Ag<sub>2</sub>HfCl<sub>6</sub> (space group #162)
functional: vdW-DF2
C<sub>44</sub>: 2.07 GPa
VRH Poisson's ratio: 0.373

Rb<sub>2</sub>CaCl<sub>2</sub>I<sub>2</sub> (space group #139)
functional: MACE-MPA-0 (machine-learned potential)
C<sub>44</sub>: 6.19 GPa
VRH Poisson's ratio: 0.264
longitudinal sound velocity v<sub>l</sub> (polycrystalline): 2.902 km s⁻¹
aggregate shear-wave velocity V<sub>S</sub>: 1.644 km s⁻¹
θ<sub>D</sub> from the mean sound velocity: 159.9 K

silicon ditelluride (SiTe<sub>2</sub>) (space group #122)
functional: PBEsol
C<sub>44</sub>: 20.02 GPa
highest Γ-point phonon frequency of the simulation cell: 374.4 cm-1
VRH Poisson's ratio: 0.259
longitudinal sound velocity v<sub>l</sub> (polycrystalline): 2.496 km s⁻¹
aggregate shear-wave velocity V<sub>S</sub>: 1.423 km s⁻¹
θ<sub>D</sub> from the mean sound velocity: 147.8 K

ScCo<sub>3</sub>Al<sub>2</sub> (space group #123)
functional: SevenNet-0 (machine-learned potential)
C<sub>44</sub>: 102.5 GPa
VRH Poisson's ratio: 0.340
longitudinal sound velocity v<sub>l</sub> (polycrystalline): 6.724 km s⁻¹
aggregate shear-wave velocity V<sub>S</sub>: 3.310 km s⁻¹
θ<sub>D</sub> from the mean sound velocity: 471.5 K

MgBi2ZrO6 (space group R-3)
functional: MACE-MPA-0 (machine-learned potential)
C<sub>44</sub>: 48.75 GPa
VRH Poisson's ratio: 0.259
longitudinal sound velocity v<sub>l</sub> (polycrystalline): 4.655 km s⁻¹
aggregate shear-wave velocity V<sub>S</sub>: 2.653 km s⁻¹
θ<sub>D</sub> from the mean sound velocity: 361.9 K

Ga<sub>2</sub>Se<sub>5</sub> (space group #87)
functional: PET-MAD-S 1.6+D3(BJ) (machine-learned potential)
C<sub>44</sub>: 20.73 GPa
VRH Poisson's ratio: 0.175
longitudinal sound velocity v<sub>l</sub> (polycrystalline): 3.438 km s⁻¹
aggregate shear-wave velocity V<sub>S</sub>: 2.158 km s⁻¹
θ<sub>D</sub> from the mean sound velocity: 244.3 K

GaY<sub>2</sub>Ag (space group #225)
functional: r2SCAN
C<sub>44</sub>: 41.89 GPa
VRH Poisson's ratio: 0.286
longitudinal sound velocity v<sub>l</sub> (polycrystalline): 4.388 km s⁻¹
aggregate shear-wave velocity V<sub>S</sub>: 2.404 km s⁻¹
θ<sub>D</sub> from the mean sound velocity: 278.9 K

Hg<sub>2</sub>Zn<sub>4</sub>SeTe<sub>5</sub> (space group #156)
functional: SOGGA
C<sub>44</sub>: 16.03 GPa
VRH Poisson's ratio: 0.329
longitudinal sound velocity v<sub>l</sub> (polycrystalline): 3.370 km s⁻¹
aggregate shear-wave velocity V<sub>S</sub>: 1.700 km s⁻¹
θ<sub>D</sub> from the mean sound velocity: 185.2 K

MgAgCu<sub>2</sub> (space group #119)
functional: PET-OMAD-S (machine-learned potential)
C<sub>44</sub>: 58.37 GPa
VRH Poisson's ratio: 0.384

Pb<sub>5</sub>C<sub>3</sub>Ge<sub>2</sub> (space group #119)
functional: PET-OMat-S (machine-learned potential)
C<sub>44</sub>: 29.57 GPa
VRH Poisson's ratio: 0.366
longitudinal sound velocity v<sub>l</sub> (polycrystalline): 3.053 km s⁻¹
aggregate shear-wave velocity V<sub>S</sub>: 1.405 km s⁻¹
θ<sub>D</sub> from the mean sound velocity: 162.5 K

Mo<sub>2</sub>TaW<sub>2</sub>N<sub>5</sub> (space group #156)
functional: MACE-MPA-0 (machine-learned potential)
C<sub>44</sub>: 153.8 GPa
VRH Poisson's ratio: 0.316
longitudinal sound velocity v<sub>l</sub> (polycrystalline): 6.983 km s⁻¹
aggregate shear-wave velocity V<sub>S</sub>: 3.623 km s⁻¹
θ<sub>D</sub> from the mean sound velocity: 558.0 K

CaPtSn<sub>2</sub>Si (space group #107)
functional: PET-OMat-S (machine-learned potential)
C<sub>44</sub>: 20.34 GPa
VRH Poisson's ratio: 0.395
longitudinal sound velocity v<sub>l</sub> (polycrystalline): 3.589 km s⁻¹
aggregate shear-wave velocity V<sub>S</sub>: 1.495 km s⁻¹
θ<sub>D</sub> from the mean sound velocity: 176.6 K

Hg<sub>6</sub>S<sub>3</sub>SeTe<sub>2</sub> (space group #156)
functional: PBEsol
C<sub>44</sub>: 12.11 GPa
VRH Poisson's ratio: 0.370
longitudinal sound velocity v<sub>l</sub> (polycrystalline): 2.961 km s⁻¹
aggregate shear-wave velocity V<sub>S</sub>: 1.347 km s⁻¹
θ<sub>D</sub> from the mean sound velocity: 147.4 K

CaAuCd<sub>3</sub> (space group #107)
functional: PET-OMat-S (machine-learned potential)
C<sub>44</sub>: 18.98 GPa
VRH Poisson's ratio: 0.407

Sr<sub>3</sub>Ti<sub>2</sub>SnO<sub>9</sub> (space group #164)
functional: rigid-ion Morse (force field)
C<sub>44</sub>: 85.92 GPa
VRH Poisson's ratio: 0.260
longitudinal sound velocity v<sub>l</sub> (polycrystalline): 7.250 km s⁻¹
aggregate shear-wave velocity V<sub>S</sub>: 4.132 km s⁻¹
θ<sub>D</sub> from the mean sound velocity: 588.9 K

CaMgTe<sub>2</sub> (space group #166)
functional: PET-OMAD-S (machine-learned potential)
C<sub>44</sub>: 31.37 GPa
VRH Poisson's ratio: 0.247
longitudinal sound velocity v<sub>l</sub> (polycrystalline): 4.231 km s⁻¹
aggregate shear-wave velocity V<sub>S</sub>: 2.451 km s⁻¹
θ<sub>D</sub> from the mean sound velocity: 265.8 K

W<sub>4</sub>Rh (space group #166)
functional: MACE-MPA-0 (machine-learned potential)
C<sub>44</sub>: 83.04 GPa
VRH Poisson's ratio: 0.345
longitudinal sound velocity v<sub>l</sub> (polycrystalline): 4.604 km s⁻¹
aggregate shear-wave velocity V<sub>S</sub>: 2.239 km s⁻¹
θ<sub>D</sub> from the mean sound velocity: 300.4 K

Ti<sub>3</sub>WAl<sub>2</sub> (space group #164)
functional: HSE06
C<sub>44</sub>: 81.97 GPa
VRH Poisson's ratio: 0.260
longitudinal sound velocity v<sub>l</sub> (polycrystalline): 6.468 km s⁻¹
aggregate shear-wave velocity V<sub>S</sub>: 3.684 km s⁻¹
θ<sub>D</sub> from the mean sound velocity: 485.8 K

Ni<sub>2</sub>Cu<sub>3</sub>Al<sub>3</sub> (space group #189)
functional: SevenNet-l3i5 (machine-learned potential)
C<sub>44</sub>: 59.06 GPa
VRH Poisson's ratio: 0.354
longitudinal sound velocity v<sub>l</sub> (polycrystalline): 5.652 km s⁻¹
aggregate shear-wave velocity V<sub>S</sub>: 2.684 km s⁻¹
θ<sub>D</sub> from the mean sound velocity: 386.6 K

Ca<sub>2</sub>FeO<sub>2</sub>F<sub>2</sub> (space group #139)
functional: PET-OMat-S (machine-learned potential)
C<sub>44</sub>: 27.88 GPa
VRH Poisson's ratio: 0.273
longitudinal sound velocity v<sub>l</sub> (polycrystalline): 6.420 km s⁻¹
aggregate shear-wave velocity V<sub>S</sub>: 3.589 km s⁻¹
θ<sub>D</sub> from the mean sound velocity: 501.0 K

NaCaLuH<sub>6</sub> (space group #174)
functional: PET-OMat-S (machine-learned potential)
C<sub>44</sub>: 40.11 GPa
VRH Poisson's ratio: 0.198
longitudinal sound velocity v<sub>l</sub> (polycrystalline): 4.994 km s⁻¹
aggregate shear-wave velocity V<sub>S</sub>: 3.065 km s⁻¹
θ<sub>D</sub> from the mean sound velocity: 454.3 K

NbRuMo<sub>2</sub> (space group #123)
functional: PET-OMAD-S (machine-learned potential)
C<sub>44</sub>: 77.23 GPa
VRH Poisson's ratio: 0.358
longitudinal sound velocity v<sub>l</sub> (polycrystalline): 5.782 km s⁻¹
aggregate shear-wave velocity V<sub>S</sub>: 2.716 km s⁻¹
θ<sub>D</sub> from the mean sound velocity: 366.1 K

TiVAs (space group #129)
functional: MACE-MPA-0 (machine-learned potential)
C<sub>44</sub>: 34.12 GPa
VRH Poisson's ratio: 0.325
longitudinal sound velocity v<sub>l</sub> (polycrystalline): 5.579 km s⁻¹
aggregate shear-wave velocity V<sub>S</sub>: 2.839 km s⁻¹
θ<sub>D</sub> from the mean sound velocity: 380.6 K

Cs<sub>2</sub>AuI (space group #160)
functional: PET-MAD-S 1.6 (machine-learned potential)
C<sub>44</sub>: 7.88 GPa
VRH Poisson's ratio: 0.263
longitudinal sound velocity v<sub>l</sub> (polycrystalline): 1.807 km s⁻¹
aggregate shear-wave velocity V<sub>S</sub>: 1.025 km s⁻¹
θ<sub>D</sub> from the mean sound velocity: 90.84 K